r2SCAN predicts that LiSi2N3 in Cmc21 has a B0 of 169 GPa.

r2SCAN+rVV10 predicts that LiRb3Br4 in Pmmn has an E_form of -1.91 eV/atom.

r2SCAN gives BeOsGe in P4/nmm a crystallographic density Dx of 11.87 g/cm3, an E_compound − E_competing phases of 118 meV atom⁻¹ and an E_coh of 5.35 eV/atom.

HSEsol gives TiZnCuCsSe4 in Ama2 (remark: without LO-TO splitting) a highest phonon wavenumber at q = 0 (without LO–TO splitting) of 377 cm-1.

r2SCAN gives InTi2N in P63/mmc an atomic volume of 14.3 Å3/atom.

r2SCAN+rVV10 predicts that the (10-11) face of Ag2CaSrAs2 in P-3m1 (different surface termination) (remark: may be polar) has a surface energy σ of 1.06 J/m².

r2SCAN predicts that Y4Zr3O12 in P-1 has a B0 of 169 GPa.

r2SCAN+rVV10 gives Cd8SbAsP2I4 in C2 a calculated minimum vertical gap between the valence and conduction bands of 1.38 eV.

r2SCAN+rVV10 gives Ta2Fe4ZnSi in P4/mmm (temperature: 300) a lattice contribution to the thermal conductivity at 300 K, maximized over direction (Boltzmann equation, r2SCAN functional) of 21.59 W m⁻¹ K⁻¹, a Tr(κL)/3 of the isotopically pure material at 300 K (BTE, r2SCAN functional) of 21.44 W m⁻¹ K⁻¹, a 4ph scattering rate Γ_4ph normalised by the total rate for heat-carrying modes at 300 K (BTE with r2SCAN force constants) of 1.8 %, a MFP below which phonons contribute 50% of κ_lat at 300 K (r²SCAN, BTE) of 83.3 nm, a κph,a (300 K, r2SCAN BTE) of 21.59 W m⁻¹ K⁻¹ and a lattice contribution to the thermal conductivity along b at 300 K (Boltzmann transport, r2SCAN meta-GGA) of 21.59 W m⁻¹ K⁻¹.

r2SCAN gives Ga2Zn5Cu5Ni3 in P4mm an atomic volume of 12.5 Å3/atom.

r2SCAN+rVV10 predicts that the (100) face of SnZnHgS4 in I-4 has a surface energy σ of 0.46 J/m².

r2SCAN predicts that the (310) surface of Cr3Al2Ge4 in Fdd2 has a work function φ of 4.42 eV.